Simulation summary

## AcNi2As2 (#139), (105) face, spin polarization neglected
r2SCAN results
work function Φ: 3.09 eV